Simulation summary

Within LAK on r2SCAN geometries, an O atom (bonded to 2 In, 1 Ga and 1 Zn; 2.51 Å from the defect) at interstitial H (charge -1; as a hydroxyl; nearest metals Zn at 2.3 Å, Ga at 2.3 Å, In at 2.5 Å, Ga at 2.8 Å and In at 2.8 Å) in amorphous InGaZnO4 (cooled at 3 K/ps) (remark: such values missed their lab check; a learned potential made the glass; it may ionize in a larger cell; metals trap two of the electrons, and in HSE06 such forms are almost never as stable as charge +1; the sign means little, as η is near 1) is found to have a ¹⁷O quadrupole coupling constant (C_Q) of 2.65 MHz.